Q: What does DFT-LDA give for MgPt6Cu [Fm-3m] (remark: doubtful)?
A: The DOS near EF (about ±0.2 eV) is 0.786 states/eV per atom.

Task: estimate the DFT (PBEsol) result for CsRb2At3 [P-3m1] (-0.5% biaxial strain in the (0001) plane).
Answer: lowest optical-branch frequency at the BZ center (negative for an imaginary mode) 30.00 cm-1, average high-frequency dielectric constant 3.183, directionally averaged long-wavelength refractive index 1.784 and extraordinary minus ordinary refractive index 0.004